Calculated properties

formula	symmetry	theory	calculated energy band gap [eV]
cobalt manganese sulfide (CoMnS2)	No. 26	HSE06 hybrid DFT	2.0